orthorhombic Zn3CrN4 (Pmn21, orthorhombic), at 300 kelvin
functional: r2SCAN
upper cut-off frequency enclosing 50% of the integrated spectral thermal conductivity κ(ω) for 100 nm grains: 85 cm^-1
upper cut-off frequency enclosing 90% of the integrated spectral thermal conductivity κ(ω) for 100 nm grains: 180 cm^-1

tetragonal Be2SnGeP4 (I-4, tetragonal), at 600 kelvin
functional: r2SCAN
upper cut-off frequency enclosing 50% of the integrated spectral thermal conductivity κ(ω) for 100 nm grains: 84 cm^-1
upper cut-off frequency enclosing 90% of the integrated spectral thermal conductivity κ(ω) for 100 nm grains: 229 cm^-1

rhombohedral Ba3YIrO6 (R-3c, rhombohedral), at 300 kelvin
functional: r2SCAN
upper cut-off frequency enclosing 50% of the integrated spectral thermal conductivity κ(ω) for 100 nm grains: 73 cm^-1
upper cut-off frequency enclosing 90% of the integrated spectral thermal conductivity κ(ω) for 100 nm grains: 190 cm^-1

monoclinic Pb2PdCl6 (P21/c, monoclinic), at 300 kelvin
functional: r2SCAN+rVV10
upper cut-off frequency enclosing 50% of the integrated spectral thermal conductivity κ(ω) for 100 nm grains: 26 cm^-1
upper cut-off frequency enclosing 90% of the integrated spectral thermal conductivity κ(ω) for 100 nm grains: 93 cm^-1

monoclinic K2LaBiTe4 (P2/m, monoclinic), at 300 kelvin
functional: r2SCAN+rVV10
upper cut-off frequency enclosing 50% of the integrated spectral thermal conductivity κ(ω) for 100 nm grains: 40 cm^-1
upper cut-off frequency enclosing 90% of the integrated spectral thermal conductivity κ(ω) for 100 nm grains: 98 cm^-1

chalcopyrite BeGeN2, at 600 kelvin
functional: r2SCAN
upper cut-off frequency enclosing 50% of the integrated spectral thermal conductivity κ(ω) for 100 nm grains: 152 cm^-1
upper cut-off frequency enclosing 90% of the integrated spectral thermal conductivity κ(ω) for 100 nm grains: 456 cm^-1

half-Heusler titanium cobalt antimonide (F-43m, cubic), at 600 kelvin
functional: r2SCAN
upper cut-off frequency enclosing 50% of the integrated spectral thermal conductivity κ(ω) for 100 nm grains: 102 cm^-1
upper cut-off frequency enclosing 90% of the integrated spectral thermal conductivity κ(ω) for 100 nm grains: 222 cm^-1

triclinic La4Co3MnO12 (P-1, triclinic), at 300 kelvin
functional: r2SCAN+U
upper cut-off frequency enclosing 50% of the integrated spectral thermal conductivity κ(ω) for 100 nm grains: 73 cm^-1
upper cut-off frequency enclosing 90% of the integrated spectral thermal conductivity κ(ω) for 100 nm grains: 360 cm^-1

monoclinic niobium pentoxide (P21/m, monoclinic), at 600 kelvin
functional: r2SCAN+rVV10
upper cut-off frequency enclosing 50% of the integrated spectral thermal conductivity κ(ω) for 100 nm grains: 99 cm^-1
upper cut-off frequency enclosing 90% of the integrated spectral thermal conductivity κ(ω) for 100 nm grains: 615 cm^-1

orthorhombic Gd7YO12 (I212121, orthorhombic), at 300 kelvin
functional: r2SCAN
upper cut-off frequency enclosing 50% of the integrated spectral thermal conductivity κ(ω) for 100 nm grains: 59 cm^-1
upper cut-off frequency enclosing 90% of the integrated spectral thermal conductivity κ(ω) for 100 nm grains: 130 cm^-1

manganese aluminate spinel, at 600 kelvin
functional: r2SCAN+U
upper cut-off frequency enclosing 50% of the integrated spectral thermal conductivity κ(ω) for 100 nm grains: 123 cm^-1
upper cut-off frequency enclosing 90% of the integrated spectral thermal conductivity κ(ω) for 100 nm grains: 417 cm^-1

trigonal BaTaSbO6 (P-31c, trigonal), at 600 kelvin
functional: r2SCAN
upper cut-off frequency enclosing 50% of the integrated spectral thermal conductivity κ(ω) for 100 nm grains: 58 cm^-1
upper cut-off frequency enclosing 90% of the integrated spectral thermal conductivity κ(ω) for 100 nm grains: 233 cm^-1